Calculations on the neutral yttrium vacancy (V_{Y}) in D03 Mg3Y (cell size N_atoms = 32) with DFT (LDA) yield a density of states within about 0.4 eV of the Fermi energy of 0.531 states/eV per atom. Calculations on the neutral arsenic vacancy (V_{As}) (5-fold site) in Hf2GeAs3 [P-4m2, No. 115] (cell size N_atoms = 24) with DFT-PBEsol yield a density of states within about 0.4 eV of the Fermi energy of 0.326 states/eV per atom. Calculations on silicon substituting for carbon (Si_{C}) (next to 2 Ta, 1 W and 3 Zr) in Zr3Ta2WC6 [P1, No. 1] (1/18 substitution) with DFT-r2SCAN yield a density of states within about 0.4 eV of the Fermi energy of 0.281 states/eV per atom. Calculations on a neutral carbon interstitial (C_{i}) in Zr4NiGe [I422, No. 97] (cell size N_atoms = 24) with TM yield a density of states within about 0.4 eV of the Fermi energy of 1.021 states/eV per atom. Calculations on Zr4IrGa [P4/mcc, No. 124] with DFT-PBEsol yield a density of states within about 0.4 eV of the Fermi energy of 1.191 states/eV per atom. With OFR2, we obtain for a neutral aluminum-on-magnesium antisite defect (Al_{Mg}) (14-fold site) in Mg4La5Al [P4/mmm, No. 123] (cell size N_atoms = 40) a density of states within about 0.4 eV of the Fermi energy of 0.981 states/eV per atom. With HSE03, we obtain for tungsten substituting for titanium (W_{Ti}) (next to 1 Pd and 13 Ti) in Ti4Pd [I4/mmm, No. 139] (1/20 substitution) a density of states within about 0.4 eV of the Fermi energy of 0.811 states/eV per atom. With DFT-PBEsol, we obtain for Fe4RuSi7 [I4/mmm] (close pair) a density of states within about 0.4 eV of the Fermi energy of 0.476 states/eV per atom and a pair association energy (negative favors association) of 0.297 eV.